With r²SCAN+U+rVV10 shifted to the HSE06 gap, we obtain for Cs3MnCl7 (space group No. 127) a calculated onset energy in excess of the band gap Eg of 0.11 eV, a direct absorption onset at α = 10 μm⁻¹ of 2.72 eV, a coefficient of direct absorption for 589 nm light of 2.2 per μm and an ideal PCE at 0.5 μm absorber thickness (direct transitions only) of 19.4 %.